Relaxed structures from a DFT study of an As vacancy near the interface of Al2O3 on In0.5Ga0.5As(110)

They can include metastable forms and reference structures, such as a clean host or a free molecule. Learned potentials proposed many of the starting structures, and made any amorphous part.

A periodic cell (Al60As53Ga30H4In24O90, charge -1), relaxed in r2SCAN:
261
Lattice="11.849 0 0 0 12.4576 0 0.4713 -0.3127 30.4117" pbc="T T T"
As 1.717 4.122 0.144
As 1.684 8.21 0.2
As 7.4 8.26 0.217
As 1.69 12.421 0.303
As 7.846 4.134 0.431
Ga 3.165 6.177 0.502
Ga 9.112 1.895 0.641
Ga 8.934 6.448 0.681
Ga 2.838 2.089 0.841
Ga 8.983 10.027 0.753
Ga 2.791 10.282 0.805
As 7.772 12.273 0.811
H 8.586 12.297 2.089
In 0.308 4.114 2.365
In 6.184 4.152 2.528
In 0.349 8.2 2.465
In 6.122 8.199 2.512
In 0.253 12.344 2.505
As 10.559 2.017 2.607
As 4.525 2.1 2.623
As 4.502 6.151 2.606
As 10.507 6.179 2.558
As 4.465 10.243 2.606
As 10.524 10.229 2.646
In 5.91 12.379 2.726
Ga 9.098 1.998 4.64
As 1.778 4.1 4.593
As 7.757 4.086 4.63
As 7.731 8.22 4.606
As 1.817 12.381 4.635
Ga 3.155 2.038 4.709
Ga 3.21 6.138 4.693
Ga 9.135 6.164 4.654
As 1.815 8.197 4.659
Ga 3.152 10.284 4.704
Ga 9.096 10.291 4.677
As 7.699 12.377 4.676
As 10.472 1.99 6.699
In 0.227 4.07 6.711
In 6.17 4.078 6.737
As 10.476 6.144 6.743
In 6.165 8.207 6.718
As 4.565 10.289 6.723
As 10.48 10.305 6.726
In 0.235 12.384 6.725
As 4.553 2.008 6.763
As 4.558 6.139 6.756
In 0.226 8.217 6.755
In 6.148 12.381 6.79
As 1.849 -0.08 8.794
As 7.764 -0.084 8.84
Ga 9.125 1.995 8.78
As 1.826 4.073 8.805
As 7.765 4.069 8.82
Ga 3.198 6.147 8.828
Ga 9.138 6.146 8.842
As 7.77 8.216 8.797
Ga 3.196 10.284 8.783
Ga 9.133 10.294 8.803
Ga 3.207 2.009 8.86
As 1.82 8.216 8.851
As 10.523 2.002 10.81
As 4.577 10.269 10.811
As 10.529 10.274 10.841
In 0.259 -0.087 10.882
In 6.145 -0.093 10.916
As 4.571 2.004 10.95
In 0.285 4.067 10.938
In 6.183 4.091 10.925
As 4.554 6.135 10.89
As 10.529 6.144 10.919
In 6.177 8.189 10.885
In 0.296 8.209 11.019
Ga 9.113 1.998 12.83
As 1.872 -0.121 12.946
As 7.819 -0.094 12.922
Ga 3.237 10.264 12.88
Ga 9.155 10.256 12.887
As 1.863 4.067 13.032
As 7.811 4.107 12.995
Ga 9.188 6.201 13.013
As 7.751 8.21 12.981
Ga 3.207 1.979 13.062
Ga 3.319 6.116 13.056
As 1.89 8.186 13.12
As 10.572 2.009 14.805
As 4.707 10.317 14.81
As 10.548 10.147 14.914
In 11.999 12.299 14.923
In 6.082 4.16 14.996
In 6.032 8.044 15.003
In 6.305 -0.102 15.059
As 4.671 1.962 15.106
As 10.644 6.266 15.128
In 0.293 4.134 15.157
As 4.366 6.085 15.251
In 0.588 8.312 15.478
Ga 9.052 1.576 16.616
Ga 8.996 10.202 16.802
Ga 3.417 10.777 16.81
As 1.75 0.146 16.937
As 7.973 3.817 16.927
Ga 9.109 6.024 17.035
As 7.634 8.024 17.111
Ga 3.287 1.981 17.177
As 7.663 12.237 17.309
Ga 1.466 3.537 17.386
As 1.952 9.089 17.607
H 4.516 11.185 17.877
H 7.2 3.73 18.225
O 2.778 6.253 18.309
O 10.272 10.15 18.279
O 11.971 3.307 18.765
O 9.915 5.602 18.937
O 10.524 0.789 18.951
O 3.568 1.251 19.111
O 4.91 3.946 19.123
Al 3.468 7.723 19.105
Al 3.658 5.166 19.244
Al 10.84 11.57 19.205
Al 2.09 0.075 19.359
O 5 8.948 19.363
Al 11.254 4.679 19.541
Al 6.869 8.482 19.479
O 7.919 9.912 19.568
Al 9.638 9.19 19.66
O 0.617 11.314 19.784
O 8.679 7.738 19.863
Al 11.319 1.963 19.972
Al 3.974 2.646 20.091
O 4.5 6.495 20.105
O 3.051 11.111 20.139
O 6.123 11.532 20.079
O 2.694 4.015 20.243
Al 1.667 9.937 20.209
Al 4.713 10.491 20.189
O 1.164 1.345 20.348
Al 8.841 6.112 20.275
Al 6.145 4.036 20.4
O 2.189 8.188 20.446
O 7.244 5.395 20.459
O 0.545 5.645 20.55
O 5.891 2.325 20.604
O 11.204 8.561 20.597
O 9.927 10.808 20.721
Al 7.94 11.175 20.726
Al 6.166 0.645 20.767
O 10.543 3.577 20.765
Al 0.695 7.4 20.971
O 7.924 0.499 21.076
O 6.563 7.971 21.261
Al 5.686 6.411 21.407
Al 1.652 4.575 21.528
O 10.632 1.202 21.669
O 3.484 2.212 21.799
Al 1.826 1.776 21.876
O 5.292 4.607 21.851
O 9.673 5.964 21.901
Al 11.104 9.996 21.892
O 1.089 9.94 22.018
O 4.877 10.135 22.031
O 5.094 0.39 22.091
Al 8.942 1.388 22.161
Al 9.969 4.216 22.313
O 7.658 10.444 22.354
O 1.002 3.194 22.509
Al 6.347 9.218 22.472
O 8.581 3.102 22.645
O 2.529 5.438 22.752
O 0.44 7.073 22.753
Al 11.402 0.43 23.043
O 1.353 0.498 23.016
Al 4.767 1.952 23.04
O 4.988 6.705 23.003
Al 10.504 7.187 23.007
O 10.327 8.915 23.114
Al 4.674 11.532 23.179
Al 4.269 5.071 23.321
O 10.959 11.255 23.253
Al 1.866 9.689 23.581
O 8.839 0.425 23.668
O 10.98 4.382 23.737
O 2.772 8.202 23.828
O 6.358 1.917 23.932
Al 1.868 6.647 23.914
Al 7.864 11.359 23.895
Al 7.471 3.263 24.142
O 4.25 3.455 24.059
O 6.082 8.707 24.129
O 3.146 10.876 24.084
O 4.027 0.748 24.233
O 6.16 11.638 24.163
Al 12.197 2.997 24.295
Al 4.432 7.697 24.342
O 11.087 1.552 24.368
Al 2.282 0.6 24.521
Al 10.647 10.049 24.542
O 10.051 6.756 24.641
O 6.822 4.746 24.662
O 0.635 9.718 24.844
O 3.586 6.059 24.895
O 8.79 10.273 24.924
O 1.989 2.277 24.962
Al 9.393 1.249 25.203
Al 5.875 0.598 25.286
Al 11.151 5.356 25.259
O 8.72 2.898 25.357
O 0.843 6.39 25.398
Al 3.655 2.801 25.573
O 12.005 3.853 25.849
Al 6.483 8.519 25.853
Al 3.263 11.001 25.909
O 2.007 -0.209 26.042
O 7.634 0.432 25.951
O 7.452 7.02 26.067
O 4.741 8.232 26.077
Al 9.2 7.05 26.174
Al 6.78 5.316 26.297
O 10.709 10.312 26.328
O 4.857 11.487 26.297
O 4.971 1.824 26.369
Al 3.736 5.63 26.622
O 2.943 4.01 26.722
Al 0.594 9.952 26.711
O 10.125 5.658 26.764
O 2.454 9.713 26.797
Al 8.92 10.108 26.752
O 10.006 1.391 26.857
O 7.067 9.825 26.89
Al 8.911 3.037 27.146
O 5.316 5.479 27.108
Al 1.127 6.815 27.142
Al 1.271 3.67 27.216
O 9.384 8.387 27.297
O 2.845 6.971 27.42
O 7.665 4.304 27.49
Al 3.673 8.578 27.49
O 12.095 8.282 27.559
Al 7.862 0.329 27.713
Al 5.693 10.738 27.674
Al 1.716 0.315 27.809
O 0.893 1.976 27.786
O 0.691 5.26 27.943
O 0.442 11.461 27.933
O 9.024 11.455 27.971
Al 4.914 1.232 28.101
Al 11.032 1.844 28.193
O 6.222 -0.127 28.296
O 3.337 0.596 28.254
O 7.979 1.978 28.272
O 10.347 3.493 28.282
Al 10.803 5.198 28.338
O 4.674 9.586 28.466
Al 10.62 8.258 28.61
Al 10.678 11.476 28.77
Al 6.917 3.315 28.883
O 5.394 2.566 29.084
O 10.495 6.604 29.341
O 10.678 0.708 29.476
O 10.572 9.813 29.486
H 4.723 5.877 29.783

A periodic cell (Al60As53Ga30H4In24O90, net moment 1 μB), relaxed in r2SCAN:
261
Lattice="11.849 0 0 0 12.4576 0 0.4713 -0.3127 30.4117" pbc="T T T"
As 1.689 4.123 0.156
As 1.677 8.217 0.187
As 7.382 8.265 0.218
As 1.669 12.427 0.306
As 7.834 4.141 0.439
Ga 3.146 6.176 0.5
Ga 9.096 1.907 0.663
Ga 8.916 6.458 0.696
Ga 8.959 10.037 0.757
Ga 2.775 10.289 0.815
As 7.753 12.284 0.814
Ga 2.805 2.09 0.862
H 8.564 12.301 2.094
In 0.283 4.111 2.384
In 0.33 8.199 2.446
In 6.168 4.146 2.538
In 6.101 8.195 2.514
In 0.226 12.343 2.508
As 10.537 2.015 2.635
As 4.503 2.099 2.628
As 4.484 6.143 2.601
As 10.488 6.18 2.57
As 4.449 10.243 2.611
As 10.502 10.226 2.646
In 5.892 12.38 2.733
As 1.751 4.086 4.614
As 7.738 4.072 4.646
As 1.803 8.184 4.633
As 7.707 8.205 4.612
As 1.794 12.369 4.635
Ga 3.129 2.026 4.71
Ga 9.079 1.986 4.676
Ga 3.188 6.119 4.686
Ga 9.113 6.152 4.667
Ga 3.132 10.275 4.704
Ga 9.07 10.278 4.675
As 7.678 12.367 4.686
In 0.203 4.05 6.741
As 4.539 6.11 6.749
In 0.203 8.196 6.71
In 6.141 8.183 6.723
As 4.55 10.271 6.724
As 10.457 10.282 6.717
In 0.21 12.362 6.723
As 4.527 1.987 6.761
As 10.45 1.971 6.75
In 6.152 4.049 6.753
As 10.452 6.123 6.757
In 6.128 12.367 6.799
Ga 3.169 1.983 8.839
As 7.744 4.032 8.848
Ga 3.169 6.104 8.805
As 1.809 8.188 8.791
As 7.75 8.181 8.802
Ga 3.188 10.262 8.781
Ga 9.106 10.267 8.786
As 1.821 12.345 8.795
Ga 9.114 1.967 8.853
As 1.785 4.041 8.854
Ga 9.113 6.107 8.858
As 7.749 12.348 8.85
As 4.594 10.245 10.809
As 10.481 10.252 10.827
In 6.15 -0.093 10.931
As 4.543 1.961 10.91
As 10.485 1.97 10.933
As 4.555 6.079 10.85
As 10.487 6.082 10.947
In 6.165 8.138 10.893
In 0.23 8.165 10.893
In 0.228 12.344 10.879
In 0.261 4.022 11.019
In 6.173 4.02 10.957
Ga 3.2 10.217 12.827
Ga 9.029 10.252 12.818
Ga 3.201 6.015 12.902
As 1.855 12.299 12.932
As 7.785 -0.06 12.982
Ga 3.2 1.965 12.996
As 1.848 8.131 12.953
As 7.78 8.111 12.974
Ga 9.2 2.002 13.073
As 7.754 4.036 13.082
Ga 9.214 6.053 13.097
As 1.802 3.994 13.156
In 11.912 -0.152 14.847
As 10.357 10.217 14.832
As 4.672 10.276 14.778
As 4.504 6.06 15.006
In 6.113 8.114 15.005
In 12.017 8.24 14.992
In 6.285 -0.135 15.128
As 4.579 1.881 15.096
As 10.746 2.147 15.099
In 6.136 3.96 15.185
As 10.723 5.935 15.169
In 1.004 4.079 15.813
Ga 2.568 6.519 16.517
Ga 3.25 10.404 16.713
Ga 2.792 1.936 16.83
Ga 8.936 10.153 16.822
As 1.666 12.265 16.895
Ga 9.383 1.397 16.989
Ga 9.138 5.942 17.049
As 8.059 3.687 17.101
As 7.625 7.952 17.166
As 1.559 8.656 17.158
As 7.673 12.198 17.343
H 4.262 10.696 17.902
O 3.356 6.511 18.283
O 10.278 10.12 18.26
H 7.294 3.75 18.42
O 11.812 3.245 18.708
O 10.492 0.769 18.835
O 3.368 1.454 18.867
O 9.935 5.64 18.949
O 4.947 4.063 19.111
Al 10.87 11.541 19.148
Al 2.085 0.158 19.255
Al 3.766 5.273 19.399
Al 3.704 7.838 19.438
Al 11.268 4.65 19.489
O 5.049 8.998 19.475
Al 6.972 8.468 19.564
O 7.955 9.923 19.615
Al 9.674 9.201 19.672
O 0.654 11.248 19.712
Al 11.3 2.004 19.882
O 8.717 7.752 19.917
Al 3.963 2.685 19.956
O 6.167 11.584 20.054
O 2.696 4.105 20.164
Al 4.76 10.59 20.233
O 3.097 11.238 20.162
O 1.118 1.306 20.314
Al 8.889 6.116 20.3
O 2.19 8.352 20.336
O 5.865 2.316 20.433
Al 6.193 4.028 20.387
O 4.438 6.547 20.441
Al 1.743 10.112 20.449
O 7.255 5.442 20.519
O 0.597 5.706 20.462
O 11.223 8.617 20.623
O 9.969 10.856 20.705
Al 7.992 11.223 20.73
Al 6.214 0.685 20.766
O 10.534 3.653 20.809
Al 0.697 7.448 20.924
O 7.958 0.552 21.068
O 6.598 7.99 21.334
Al 1.654 4.608 21.492
O 10.629 1.215 21.609
Al 5.829 6.372 21.551
O 3.488 2.224 21.679
Al 1.821 1.788 21.817
O 5.356 4.55 21.882
O 9.686 6.015 21.936
Al 11.094 10.033 21.922
O 4.888 10.193 22.038
O 5.117 0.427 22.063
O 1.108 9.997 22.107
Al 8.965 1.447 22.158
Al 9.974 4.268 22.343
O 7.68 10.506 22.36
O 1.033 3.22 22.471
Al 6.369 9.284 22.505
O 8.578 3.147 22.652
O 2.563 5.465 22.709
O 0.481 7.111 22.713
O 1.352 0.524 22.981
Al 11.399 0.47 23.007
Al 4.736 1.981 23.004
Al 10.541 7.219 23.025
O 5.113 6.641 23.131
O 10.344 8.946 23.133
Al 4.666 11.596 23.198
Al 4.281 5.059 23.339
O 10.964 11.293 23.263
O 8.855 0.476 23.659
O 11.02 4.426 23.738
Al 1.889 9.69 23.668
O 2.81 8.202 23.8
O 6.335 1.948 23.91
Al 1.896 6.645 23.912
Al 7.877 11.42 23.916
O 4.202 3.444 24.039
Al 7.459 3.282 24.144
O 6.069 8.762 24.146
O 3.156 10.884 24.113
O 3.996 0.75 24.167
O 6.167 11.683 24.151
O 11.091 1.601 24.326
Al 12.218 3.033 24.286
Al 4.455 7.692 24.375
Al 2.258 0.613 24.506
Al 10.649 10.086 24.564
O 6.799 4.754 24.669
O 10.073 6.786 24.651
O 1.979 2.29 24.948
O 3.545 6.057 24.897
O 0.629 9.718 24.876
O 8.798 10.317 24.929
Al 9.417 1.297 25.195
Al 5.888 0.632 25.282
Al 11.165 5.38 25.276
O 8.722 2.933 25.351
O 0.848 6.423 25.39
Al 3.63 2.818 25.577
O 7.643 0.46 25.934
O 12.018 3.873 25.852
Al 6.487 8.543 25.867
Al 3.268 11.045 25.942
O 1.997 -0.18 26.039
O 7.457 7.041 26.055
O 4.75 8.225 26.096
Al 9.205 7.073 26.179
O 4.948 1.834 26.342
Al 6.778 5.341 26.298
O 10.71 10.344 26.343
O 4.874 11.519 26.286
Al 3.721 5.643 26.633
O 2.933 4.021 26.73
Al 0.591 9.974 26.743
O 10.022 1.425 26.845
O 10.127 5.678 26.769
O 2.459 9.737 26.802
Al 8.923 10.135 26.762
O 7.072 9.854 26.892
Al 8.919 3.075 27.143
O 5.307 5.498 27.094
Al 1.123 6.844 27.145
Al 1.262 3.691 27.241
O 9.383 8.412 27.298
O 2.84 6.994 27.421
O 7.671 4.339 27.49
Al 3.675 8.597 27.503
O 12.089 8.306 27.569
Al 7.867 0.361 27.704
Al 5.701 10.77 27.673
Al 1.709 0.336 27.826
O 0.89 1.994 27.797
O 0.686 5.29 27.944
O 0.441 11.478 27.946
O 9.023 11.488 27.971
Al 4.91 1.255 28.09
O 3.343 0.593 28.238
Al 11.028 1.866 28.205
O 6.227 -0.091 28.284
O 7.986 2.009 28.256
O 10.351 3.519 28.285
Al 10.8 5.224 28.351
O 4.681 9.619 28.457
Al 10.611 8.279 28.623
Al 10.673 11.498 28.785
Al 6.92 3.341 28.878
O 5.391 2.602 29.046
O 10.487 6.628 29.349
O 10.668 0.73 29.483
O 10.558 9.835 29.491
H 4.697 5.866 29.773

A periodic cell (Al60As53Ga30H4In24O90, charge +1), relaxed in r2SCAN:
261
Lattice="11.849 0 0 0 12.4576 0 0.4713 -0.3127 30.4117" pbc="T T T"
As 1.711 4.132 0.123
As 1.676 8.221 0.18
As 7.38 8.268 0.206
As 1.683 12.441 0.293
As 7.836 4.145 0.434
Ga 3.155 6.19 0.484
Ga 9.092 1.907 0.65
Ga 8.913 6.461 0.688
Ga 2.829 2.104 0.837
Ga 8.958 10.033 0.754
Ga 2.781 10.294 0.786
As 7.756 12.282 0.805
H 8.573 12.305 2.081
In 0.288 4.12 2.338
In 0.334 8.206 2.441
In 6.169 4.157 2.519
In 6.1 8.204 2.494
In 0.23 12.35 2.485
As 10.545 2.023 2.608
As 4.514 2.106 2.617
As 4.487 6.153 2.591
As 10.496 6.186 2.554
As 4.448 10.249 2.593
As 10.511 10.233 2.636
In 5.893 12.382 2.709
Ga 9.081 1.995 4.631
As 1.764 4.096 4.568
As 7.745 4.083 4.624
Ga 9.118 6.161 4.639
As 1.806 8.193 4.632
As 7.718 8.217 4.585
As 1.803 12.378 4.614
Ga 3.136 2.034 4.689
Ga 3.193 6.132 4.67
Ga 3.134 10.282 4.681
Ga 9.079 10.289 4.657
As 7.686 12.374 4.658
As 4.541 1.995 6.746
As 10.46 1.98 6.693
In 0.208 4.06 6.671
In 6.156 4.064 6.72
As 4.55 6.127 6.735
As 10.463 6.134 6.729
In 0.211 8.205 6.711
In 6.15 8.197 6.684
As 4.554 10.278 6.702
As 10.47 10.293 6.705
In 0.219 12.373 6.693
In 6.135 12.371 6.76
Ga 3.185 10.27 8.747
Ga 3.19 1.992 8.823
Ga 9.117 1.977 8.766
As 7.755 4.045 8.813
As 1.82 4.055 8.764
Ga 3.191 6.124 8.792
Ga 9.12 6.123 8.812
As 1.817 8.195 8.806
As 7.76 8.196 8.768
Ga 9.117 10.274 8.764
As 1.837 12.359 8.77
As 7.757 12.356 8.812
As 10.527 1.98 10.809
In 6.162 8.163 10.836
As 10.509 10.243 10.812
As 4.58 10.255 10.778
In 0.243 12.335 10.84
In 6.137 -0.095 10.867
As 4.556 1.987 10.925
In 0.287 4.043 10.88
In 6.19 4.056 10.919
As 4.559 6.101 10.859
As 10.516 6.1 10.899
In 0.27 8.175 10.934
Ga 9.146 1.986 12.833
Ga 3.233 10.216 12.822
Ga 9.095 10.23 12.813
As 7.827 -0.091 12.877
As 7.746 8.151 12.933
As 1.873 12.289 12.916
Ga 3.206 1.927 13.019
As 1.881 4.033 12.979
As 7.777 4.05 13.047
Ga 3.35 6.064 13.013
Ga 9.164 6.143 12.969
As 1.906 8.136 13.016
As 4.854 10.233 14.665
In 11.957 12.284 14.825
As 10.621 2.043 14.872
As 10.429 10.196 14.864
In 6.371 -0.119 15.025
In 6.101 7.921 14.974
As 4.607 1.839 15.114
In 6.026 4.078 15.061
In 0.327 4.266 15.063
As 10.588 6.301 15.123
As 4.342 6.043 15.243
In 0.463 8.398 15.204
Ga 9.082 1.561 16.66
Ga 3.757 10.464 16.733
Ga 8.989 10.196 16.842
Ga 3.072 1.498 17.036
As 7.969 3.795 16.961
Ga 9.098 6.012 17.066
As 1.548 11.929 17.051
Ga 1.158 3.121 17.212
As 7.622 8.013 17.154
As 7.662 12.233 17.319
As 1.735 9.39 17.415
H 4.606 11.152 17.855
H 7.274 3.7 18.306
O 2.995 6.605 18.323
O 10.296 10.146 18.308
O 11.884 3.249 18.733
O 10.545 0.771 18.968
O 3.469 1.27 19.01
O 9.915 5.599 18.95
O 4.872 4.056 19.057
Al 3.663 5.312 19.229
Al 10.853 11.56 19.251
Al 2.064 0.082 19.416
Al 3.641 7.816 19.404
O 4.999 9.015 19.445
Al 11.266 4.672 19.531
Al 6.94 8.482 19.552
O 7.942 9.932 19.607
Al 9.664 9.205 19.704
O 8.71 7.75 19.912
O 0.615 11.302 19.913
Al 11.287 1.954 20.024
Al 3.951 2.685 19.973
O 2.654 4.082 20.095
O 6.154 11.573 20.08
O 3.077 11.162 20.188
Al 6.124 4.059 20.342
Al 8.862 6.113 20.302
O 4.501 6.506 20.295
Al 4.752 10.567 20.285
O 1.158 1.364 20.356
O 5.859 2.332 20.401
O 2.187 8.296 20.423
Al 1.706 10.032 20.446
O 7.238 5.428 20.471
O 0.579 5.681 20.492
O 11.239 8.603 20.622
Al 6.195 0.695 20.761
O 10.586 3.594 20.79
O 9.936 10.822 20.759
Al 7.964 11.205 20.764
Al 0.702 7.421 20.977
O 7.942 0.539 21.088
O 6.577 7.995 21.312
Al 1.688 4.594 21.49
Al 5.79 6.377 21.505
O 10.635 1.206 21.683
O 3.496 2.275 21.71
Al 1.844 1.805 21.885
O 5.338 4.558 21.864
O 9.698 5.969 21.916
Al 11.107 10.014 21.951
O 5.097 0.435 22.063
O 1.107 9.948 22.137
O 4.889 10.183 22.072
Al 8.95 1.411 22.196
Al 9.999 4.226 22.342
O 7.671 10.476 22.383
O 1.033 3.233 22.493
Al 6.362 9.257 22.526
O 8.6 3.124 22.653
O 2.579 5.467 22.699
O 0.467 7.069 22.744
O 1.363 0.514 23.005
Al 4.748 1.988 23.028
Al 10.531 7.187 23.042
Al 11.41 0.442 23.067
O 5.08 6.661 23.088
O 10.343 8.915 23.145
Al 4.666 11.601 23.216
Al 4.293 5.059 23.337
O 10.972 11.266 23.294
O 8.861 0.442 23.687
Al 1.891 9.679 23.695
O 11.014 4.397 23.756
O 2.806 8.19 23.829
O 6.353 1.941 23.912
Al 1.901 6.628 23.927
Al 7.877 11.389 23.94
Al 7.474 3.279 24.149
O 4.22 3.449 24.056
O 3.151 10.889 24.133
O 4.008 0.749 24.182
O 6.077 8.734 24.164
O 6.17 11.682 24.158
Al 12.22 3.016 24.321
O 11.101 1.578 24.373
Al 4.456 7.682 24.382
Al 2.273 0.596 24.534
Al 10.65 10.054 24.588
O 6.809 4.754 24.661
O 10.06 6.753 24.662
O 1.993 2.28 24.95
O 3.561 6.042 24.897
O 0.628 9.697 24.901
O 8.796 10.282 24.947
Al 9.409 1.274 25.223
Al 5.897 0.623 25.3
Al 11.166 5.36 25.293
O 8.726 2.918 25.363
O 0.852 6.401 25.402
Al 3.64 2.817 25.591
O 12.023 3.859 25.879
Al 6.488 8.525 25.89
O 7.649 0.446 25.952
Al 3.273 11.036 25.968
O 2.003 -0.188 26.065
O 7.457 7.025 26.073
O 4.75 8.211 26.109
Al 9.203 7.053 26.196
Al 6.781 5.325 26.299
O 4.883 11.509 26.297
O 4.961 1.83 26.353
O 10.708 10.331 26.363
Al 3.724 5.633 26.639
O 2.933 4.014 26.74
O 10.13 5.663 26.785
O 2.462 9.726 26.82
Al 0.593 9.962 26.763
Al 8.922 10.117 26.782
O 10.015 1.411 26.87
O 7.072 9.839 26.911
O 5.31 5.471 27.096
Al 8.921 3.064 27.158
Al 1.125 6.831 27.157
Al 1.269 3.683 27.274
O 9.384 8.394 27.312
O 2.843 6.98 27.427
O 7.673 4.328 27.492
Al 3.676 8.584 27.517
O 12.091 8.292 27.581
Al 7.872 0.351 27.724
Al 5.704 10.761 27.69
O 0.895 1.981 27.814
Al 1.715 0.323 27.858
O 0.688 5.284 27.963
O 0.444 11.465 27.961
O 9.022 11.474 27.986
Al 4.92 1.247 28.101
O 3.356 0.584 28.244
Al 11.034 1.855 28.217
O 6.231 -0.101 28.299
O 7.979 2.002 28.269
O 10.354 3.506 28.301
Al 10.802 5.212 28.367
O 4.678 9.612 28.473
Al 10.615 8.267 28.634
Al 10.674 11.487 28.792
Al 6.914 3.339 28.883
O 5.388 2.595 29.065
O 10.488 6.617 29.363
O 10.67 0.719 29.494
O 10.562 9.823 29.5
H 4.716 5.891 29.767
